1. Zn4Se2STe (space group Pm): PET-OMat-S (machine-learned potential) (remark: doubtful: it includes the strain energy of another functional's geometry) energy of mixing ΔE_mix (reference states: Zn4Se3Te and Zn4S3Te, both in space group Pmm2) 2.849 meV/atom
2. SnPb7Si4 (space group P1): HSE06 density of states within about 0.4 eV of the Fermi energy 0.330 states/eV per atom
3. Hf6PtAl2 (space group P-62m), P = 2 GPa: PBEsol lowest optical-branch frequency at the BZ center (negative for an imaginary mode) 83.09 cm-1
4. Sn3SiGe4 (space group Amm2), biaxially strained by +1% in the (100) plane: optB88-vdW density of states within about 0.2 eV of the Fermi energy 0.091 states/eV per atom
5. LaAl2Si2 (space group P-3m1), +1% biaxial strain in the (0001) plane: r2SCAN+rVV10 atomic volume 21.9 Å^3/atom
6. Sn4C3Ge (space group I-42m): BEEF-vdW calculated E_gap 0.00 eV
7. delafossite silver aluminum oxide (space group R-3m), biaxially strained by -0.5% in the (0001) plane: PBEsol strain energy 0.790 meV/atom, mean in-plane stress σ∥ (positive = tensile) -1.914 GPa
8. TaVNi6 (space group Cmmm): MN15-L density of states within about 0.2 eV of the Fermi energy 0.486 states/eV per atom
9. InGaSSe (space group Cm), (001) plane strained biaxially by -2.25%, remaining dimensions unchanged: r2SCAN+D3(BJ) calculated direct gap Eg,dir 2.084 eV
10. CaAg4P2 (space group Cmmm): MACE-MPA-0 (machine-learned potential) (remark: without LO-TO splitting) highest Γ-point phonon frequency 358 cm-1
11. Mo3SSe4Te (space group Cm), biaxially strained by -3.6% in the (100) plane: rVV10 atomic volume 21.1 Å^3/atom
12. Sr2LaTaO6 (space group C2/m): WC hole effective mass (harmonic mean over directions) 3.166 mₑ
13. LiPdIn2 (space group Fm-3m): PBEsol (remark: without LO-TO splitting) highest Γ-point phonon frequency 314 cm-1
14. Be2SnSiP4 (space group I-4): optB86b-vdW electron band mass 0.32 mₑ
15. KRbH2F4 (space group I422): PET-MAD-S 1.6 (machine-learned potential) VRH shear modulus G 12.37 GPa, VRH-averaged elastic modulus E 32.72 GPa, elastic tensor component C11 46.77 GPa, elastic tensor component C12 27.38 GPa, elastic tensor component C13 21.05 GPa, elastic tensor component C33 45.75 GPa
16. ZrSeTe (space group P-3m1): LDA density of states within about 0.2 eV of the Fermi energy 0.283 states/eV per atom